| Formula | Case | Method | Remark | ΔE<sub>rxn</sub> (separated reactants → separated products) [eV] |
|---|---|---|---|---|
| Ge dangling bond bonded to two Si atoms and one Ge atom near the interface between SiO<sub>2</sub> and fully relaxed Si<sub>0.75</sub>Ge<sub>0.25</sub>(001) | 0.9 Å into the Si0.75Ge0.25 from interface 1, total charge 0, reaction: Ge• + HF → Ge-F + H | HSE06 | one path at one site in one model; not checked against measurements | 1.10 |
| Si dangling bond back-bonded to two Si and one O near the Al<sub>2</sub>O<sub>3</sub>/Si(001) interface | 0.6 Å into the Si from interface 1, the upper (001) face of Si against Al2O3, total charge 0, reaction: Si• + H2 → Si-H + H | LC-ωPBE | one path at one site in one model; may include a change elsewhere in the stack; the same calculation in HSE06 missed its lab check | 0.96 |